Computed values

compound & space group & case & method & remark & theoretical band gap [eV] & observed \\
\hline
silver tetrathiotungstate & No. 121 & +1% [100] uniaxial strain & HSE06 & - & 1.97 & - \\
VNa₂KO₄ & No. 121 & at 2.5 GPa & MS0 & - & 4.35 & - \\
Ta2Si3C4Ge & I-4m2 & -3% biaxial strain in the (110) plane & HSE06 & - & 0.00 & - \\
GaMo₂C & No. 12 & - & PBEsol+DMFT & - & 0.00 & GaMo2C (MAX phase, P63/mmc): band gap = 0 eV (a metal, no gap) \\
PbGeP2 & I-42d & - & r2SCAN+SOC & - & 0.00 & - \\
PdV₂BaO₈ & No. 147 & under biaxial strain of -1% in the (112̄0) plane & PBEsol+DMFT & - & 2.54 & - \\
PbPdF₆ & No. 148 & under biaxial strain of -2% in the (0001) plane & GW (G₀W₀@HSE06) & - & 5.23 & - \\
GaInY₄N₆ & No. 10 & lattice parameters set to Sc₄InGaN₆ values & PBEsol & - & 0.69 & - \\
InAlSb2 & P-4m2 & +1.6% biaxial strain in the (001) plane & DD-RSH-CAM & doubtful: the k-mesh, or the interpolation on it, may be too coarse & 0.91 & - \\
Mg₂SrCs₂S₄ & No. 12 & - & DD-RSH-CAM & - & 4.85 & - \\
ordered Cd₀.₂₅Mg₀.₇₅O & No. 115 & - & HSE06 & - & 3.24 & - \\
AlInS₃ & No. 160 & - & r2SCAN+D3(BJ) & - & 2.33 & - \\
BaAgAsO4 & Cmcm & - & r2SCANh & - & 2.89 & - \\
ordered In₀.₅Al₀.₅N & No. 160 & - & HSE06 & - & 1.94 & In0.5Al0.5N (alloy, wurtzite, P63mc): optical gap = 2.56 eV (film, sputtered on sapphire, degenerate n-type 10^20-10^21 cm-3, Burstein-Moss shifted) \\
VY₂AsO₈ & No. 119 & - & SCAN0 & - & 6.05 & - \\
In3AlP2N2 & Pmm2 & - & HSE12s & - & 0.41 & - \\